Calculated properties

Task: estimate the r²SCAN+rVV10 result for ZnMnF4 in Pnc2, no. 30 (remark: not the ground state).
Answer: largest local spin magnetic moment μ_spin 4.385 μ_B and ΔE relative to P-1 -1.03 meV per atom

Task: estimate the r2SCAN result for H4CrO2Cl2 in C2/m (spins parallel).
Answer: largest local spin magnetic moment μ_spin 3.071 μ_B

Task: estimate the rev-vdW-DF2 result for PtVS4 in Cm, no. 8 (parallel magnetic moments).
Answer: largest local spin magnetic moment μ_spin 0.983 μ_B

Task: estimate the HSE06 result for CrMgRbI6 in P312, no. 149.
Answer: largest local spin magnetic moment μ_spin 3.223 μ_B

Task: estimate the vdW-DF result for AlMnLa3S7 in P6_3, no. 173 (FM state).
Answer: largest local spin magnetic moment μ_spin 4.255 μ_B

Q: What does PBEsol+SOC give for CeK3As2S8 in P2_1/c, no. 14?
A: The largest local spin magnetic moment μ_spin is 0.770 μ_B and the maximum on-site orbital magnetic moment (absolute value) is 0.781 μ_B.

Task: estimate the HISS result for CoCa3O in Pm-3m, no. 221 (uud spin arrangement).
Answer: largest local spin magnetic moment μ_spin 2.152 μ_B

Task: estimate the HSE06 result for Ta2TiYO8 in I-4, no. 82.
Answer: largest local spin magnetic moment μ_spin 0.908 μ_B

Q: What does PBEsol+D3(BJ) give for CuSiO3 in Pmma, no. 51 (remark: not the ground state)?
A: The largest local spin magnetic moment μ_spin is 0.629 μ_B.

Q: What does r2SCAN give for CoSr2B2O6 in C2/m, no. 12 ((001)-plane biaxial strain: +3%)?
A: The largest local spin magnetic moment μ_spin is 2.700 μ_B.

Task: estimate the PBE result for BaMnSi in P213.
Answer: largest local spin magnetic moment μ_spin 3.220 μ_B

Task: estimate the PBEsol result for trirutile VTa2O6 (+3% biaxial strain parallel to (001), zero out-of-plane strain) (remark: not the ground state).
Answer: largest local spin magnetic moment μ_spin 2.288 μ_B, energy relative to the unstrained structure 26.26 meV per atom and average of the two in-plane principal stresses (tension taken as positive) 11.95 GPa